Simulation summary

formula; functional; remark; result
orthorhombic ZnCl2(010)/trigonal BaSb2O6(11-20); r²SCAN+rVV10; -; "interface separation energy 0.840 J m⁻²; minimum atom–atom distance between film and substrate 1.89 angstrom; potential step due to the interface dipole 1.02 eV"
3C-Ag(111)/tetragonal Ba2OTe(001); r²SCAN+rVV10; this method failed a lab check: work of separation; interface separation energy 0.690 J m⁻²
orthorhombic GeSe(100)/trigonal SiO2(01-11); r²SCAN+rVV10; -; minimum atom–atom distance between film and substrate 1.84 angstrom
Ni3La on amorphous ZrO2; r2SCAN; a learned potential made the glass; "vacuum work function of the separated metal slab 2.79 eV; work of separation W_sep without relaxation 2.43 J m⁻²"
cubic SrS(100)/cubic PbSe(100); r²SCAN+rVV10 with HSE06 band edges; -; "VBM of SrS relative to PbSe -1.78 eV; CBM of SrS relative to PbSe 1.33 eV"
orthorhombic PtSi(011)/orthorhombic Zr3AlN(001); r²SCAN+rVV10; -; "interface separation energy 3.47 J m⁻²; minimum atom–atom distance between film and substrate 2.45 angstrom; ΔΦ (PtSi relative to Zr3AlN) 1.08 eV"
RhGe deposited on AlGaAs2(110); r²SCAN with HSE06 band edges; "this method failed a lab check: a barrier's change between two contacts on one III–V crystal; this method failed a lab check: a barrier's change between two nitrides or other such compounds on Si or Ge"; "n-type SBH 0.840 eV; p-type SBH 0.900 eV"
NbSi2 deposited on GaSb(110); r²SCAN with HSE06 band edges; "this method failed a lab check: a barrier's change between two contacts on one III–V crystal; this method failed a lab check: a barrier's change between two nitrides or other such compounds on Si or Ge"; "n-type SBH 0.421 eV; p-type SBH 0.116 eV"